RPBE//rev-vdW-DF2 predicts that H2* + Br* → HBr* + H* on an Al/Sc-terminated Al3Sc(111) slab has an activation barrier with respect to the separately adsorbed reactants of 1.27 eV.
optB88-vdW//rev-vdW-DF2 predicts that the formation of Ni(TMEDA)Cl* and AlCl3* from Ni(TMEDA)Cl2* and AlCl2* over Al/Ni-terminated NiAl(110) (tmeda: tetramethylethylenediamine) (remark: the same calculation in rev-vdW-DF2 missed its lab check; the saddle is only one stage's, and another may be higher; a lower minimum lies just before the saddle; DFT didn't follow the whole path) has an activation barrier with respect to the separately adsorbed reactants of 0.23 eV.
RPBE//rev-vdW-DF2 gives the Langmuir–Hinshelwood step RuF5* + SiH3* → RuF4* + SiH3F* on Ru(0001) (remark: a lower path, on which other bonds change too, may exist; a reactant or product has no intact minimum; further bonds break past the saddle) an activation barrier with respect to the separately adsorbed reactants of 1.15 eV.
optB88-vdW//rev-vdW-DF2 predicts that the conversion of adsorbed H2O and adsorbed iodine into adsorbed HI and adsorbed OH on Co(0001) (remark: the same calculation in rev-vdW-DF2 missed its lab check) has an activation barrier with respect to the separately adsorbed reactants of 1.58 eV.